- fluorinated m-HfO$_2$(-111) slab with 18.3 F atoms per nm² of surface, S atom (in F3S, which has no bond to the surface; bonded to 3 F) of reacted SF4 (split into F3S (with no bond to the surface) and F (on Hf)), adsorbed at a surface density of 0.76 × 10¹⁴ per cm²: r2SCAN on r2SCAN+rVV10 geometries (remark: the surface is metastable, as it has a lower form; other products may be lower; less sure, as electrons probably drifted into a level that the hole pulls down) final-state partial charge on S from Bader analysis, including the charge of the core hole 2.38 e, Bader electrons gained by the adsorbate upon core-hole creation (overestimates the charge transfer) 0.31